NbMo3SSe7 (space group P3m1), +0.8% biaxial strain in the (0001) plane by rVV10 => density of states within about 0.4 eV of the Fermi level 0.251 states/eV per atom, energy relative to the unstrained cell 1.643 meV/atom, mean in-plane stress, positive in tension 1.513 GPa
Ca5Au2 (space group C2/c, #15), -3.6% uniaxial strain along [010] by WC => density of states within about 0.4 eV of the Fermi level 0.813 states/eV per atom
Ba3Au2Zn2P4 (space group P-3m1), at 8 GPa by AM05 => density of states within about 0.4 eV of the Fermi level 0.182 states/eV per atom
HgScAu (space group Cmcm, #63) by HISS => density of states within about 0.4 eV of the Fermi level 0.400 states/eV per atom, energy relative to the P-62m structure -11.45 meV/atom